Computed values

* barium zinc bromide BaZnBr4 (space group No. 88), gap: HSE06, wavelength: 589, thickness: 500: r2SCAN theoretical Kane energy EP of the lowest direct interband transition 3.27 eV
* Ca2(PO4)I (space group No. 57), gap: G0W0, wavelength: 589, thickness: 500: r2SCAN theoretical Kane energy EP of the lowest direct interband transition 0.01 eV
* delafossite copper(I) aluminate (space group No. 166), gap: HSE06, wavelength: 589, thickness: 500: r2SCAN theoretical Kane energy EP of the lowest direct interband transition 3.05 eV